Simulation summary

PET-OMat-S (machine-learned potential) gives Y2NbCu6 (space group P6/mmm) (remark: without LO-TO splitting) a top optical phonon of 247 cm-1.